A (11-20) film of La4N2O (about 9 Å thick (on the ordered crystal's own axes)) was studied in r2SCAN meta-GGA, where its density of states within about 0.2 eV of the Fermi level equals 0.543 states/eV per atom. Zr2CrN3 in Immm was studied in optPBE-vdW, where its density of states within about 0.2 eV of the Fermi level equals 0.309 states/eV per atom, its spin polarisation near the Fermi level equals -19.41 % and its largest spin moment on one atom equals 2.514 μB. Within r2SCAN meta-GGA, the (010) ordered Mg$_{0.4}$Cd$_{0.6}$S$_{0.8}$Se$_{0.2}$ surface in Imm2, no. 44 (8.2 Å slab) is found to have an electron affinity of 3.78 eV. Within r2SCAN meta-GGA, CdMgS$_2$SeZn in C2, no. 5 is found to have a hole mass (harmonic mean over directions) of 0.498 m_e. Within MACE-MPA-0 (machine-learned potential), the Ta-Ru-Cu-Pt compound TaRuCuPt$_3$ in R3m, no. 160 (remark: doubtful: the cell and its end members may not have kept one structure) is found to have an energy of mixing from TaRuCu4 and TaRuPt4 in the F-43m structure of -104.2 meV/atom. the Sc-Co-Mg compound ScCo$_2$Mg in Cmcm, no. 63 was studied in r2SCAN meta-GGA (remark: doubtful: the cells may be in different spin or electronic states, so their differences needn't come from the stated change), where its volume equals 14.1 Å³ per atom. The (110) surface of Ti3Ru2Pt in P4/mmm (6.6 Å film) was studied in r2SCAN meta-GGA, where its calculated band gap equals 0.00 eV. Sb incorporated on the Se sublattice (Sb$_{Se}$) in CSeY$_2$ in P6$_3$/mmc, no. 194 (on 1 of 8 sublattice sites) was studied in rev-vdW-DF2, where its calculated gap between filled and empty levels equals 0.000 eV.